TASK run on ZnCdMg2S4 [P-42m, No. 111] finished: hole effective mass (harmonic mean over directions) = 0.644 mₑ
r2SCAN+D3(BJ) run on Hf3S5Se [Cm, No. 8] finished: hole effective mass (harmonic mean over directions) = 0.474 mₑ
DFT (PBEsol) run on Y2Si2CN6 [Immm, No. 71] (remark: doubtful) finished: hole effective mass (harmonic mean over directions) = 0.701 mₑ
WC run on Cu2B2SSe3 [C2, No. 5] finished: hole effective mass (harmonic mean over directions) = 0.342 mₑ
r2SCAN meta-GGA run on Al3GaInN5 [Imm2, No. 44] (remark: doubtful) finished: hole effective mass (harmonic mean over directions) = 0.711 mₑ
DFT-LDA run on Ga3TeSe2 [Cm] finished: hole effective mass (harmonic mean over directions) = 0.196 mₑ
rMS-RPBEl run on Ga2CuLiSe2S2 [C2, No. 5] finished: hole effective mass (harmonic mean over directions) = 0.750 mₑ
r2SCAN meta-GGA run on aluminium vanadate [Cmcm, No. 63] finished: hole effective mass (harmonic mean over directions) = 1.923 mₑ, ω_max(Γ) of the simulation cell = 989.7 cm^-1
r2SCAN meta-GGA run on HgNaKTe2 [I-4m2, No. 119] finished: hole effective mass (harmonic mean over directions) = 0.180 mₑ
r2SCAN meta-GGA run on ZnHgCdMgSe4 [Pm, No. 6] finished: hole effective mass (harmonic mean over directions) = 0.270 mₑ
DFT (PBEsol) run on Ag3NaRb2Cs2S4 [Fmm2, No. 42] finished: hole effective mass (harmonic mean over directions) = 0.913 mₑ, GH = 12.59 GPa, VRH-averaged elastic modulus E = 32.32 GPa, Poisson's ratio νH in the Hill approximation = 0.283, aggregate compressional wave velocity VP = 2.942 km s⁻¹
r2SCAN+rVV10 run on AuNaF2 [P63/mmc, No. 194] finished: hole effective mass (harmonic mean over directions) = 1.373 mₑ, median photon energy of the optical transitions = 4.859 eV
MS0 run on B3PAsSb [Imm2] finished: hole effective mass (harmonic mean over directions) = 0.261 mₑ
r2SCAN meta-GGA run on InTlSeCl6 [I-4, No. 82] (remark: doubtful) finished: hole effective mass (harmonic mean over directions) = 5.602 mₑ
r2SCAN meta-GGA run on SrBa2SiO5 [I4/mcm, No. 140] (remark: doubtful) finished: hole effective mass (harmonic mean over directions) = 1.179 mₑ
DFT (PBEsol) run on Ca4NPTe [Cmcm] finished: hole effective mass (harmonic mean over directions) = 0.301 mₑ, GH = 36.15 GPa, VRH-averaged elastic modulus E = 89.29 GPa, Poisson's ratio νH in the Hill approximation = 0.235, aggregate compressional wave velocity VP = 5.568 km s⁻¹
DFT (PBEsol) run on Al4GaP2As3 [R3m, No. 160] finished: hole effective mass (harmonic mean over directions) = 0.231 mₑ
r2SCAN meta-GGA run on HgZn3Mg2O6 [C2, No. 5] finished: hole effective mass (harmonic mean over directions) = 1.079 mₑ
LMBJ run on strontium thioaluminate [I422, No. 97] finished: hole effective mass (harmonic mean over directions) = 1.681 mₑ
r2SCAN+D3(BJ) run on CdYNS [R-3m, No. 166] finished: hole effective mass (harmonic mean over directions) = 0.407 mₑ
DFT (PBEsol) run on Zn5Mg2Se2Te5 [R3m, No. 160] finished: hole effective mass (harmonic mean over directions) = 0.257 mₑ
vdW-DF3-opt1 run on BiNbK2O6 [Fm-3m, No. 225] (remark: doubtful) finished: hole effective mass (harmonic mean over directions) = 1.454 mₑ
DFT (PBEsol) run on SnSrNa2Br6 [R3, No. 146] (remark: doubtful: two programs disagree under PBEsol) finished: hole effective mass (harmonic mean over directions) = 4.512 mₑ
r2SCAN+SOC run on KRb3Sr4As4 [I4mm] finished: hole effective mass (harmonic mean over directions) = 0.907 mₑ